Formula, Space group, Functional, net spin moment [μ_B/atom]
Cr4PtCuAu2, P4/mmm, PBE, 0.0